DFT results

Task: estimate the r²SCAN+U fit to orders result for stoiberite (Cu<sub>5</sub>V<sub>2</sub>O<sub>10</sub>) (transition: Curie).
Answer: Curie-Weiss temperature by the fit to orders -60 K

Task: estimate the r²SCAN fit to orders result for Ca2CrNbO6 (P21/c) (transition: Néel).
Answer: Curie-Weiss temperature by the fit to orders -108 K

Q: What does r²SCAN+U fit to orders give for BiMn<sub>2</sub>O<sub>2</sub>(AsO<sub>4</sub>) (Pnma) (transition: Néel)?
A: The Curie-Weiss temperature by the fit to orders is -64 K.